First-principles data

Crystal & Space group & System & Theory & Lowest Γ-point phonon frequency excluding acoustic modes (imaginary reported as negative) [cm-1] \\
\hline
Ta2Nb2Pt & Cm & uniaxially strained by +3.6% along [010], zero transverse strain & GGA-PBEsol & 90.91 \\